Calculated properties

At the r2SCAN+D4 level, hexagonal LaI<sub>2</sub>F (P6<sub>3</sub>/mmc, no. 194) shows a net magnetic moment μ of 0.0 μB per atom.
At the DFT-PBE level, RhIn2 (Fm-3m) shows a net magnetic moment μ of 0.0 μB per atom.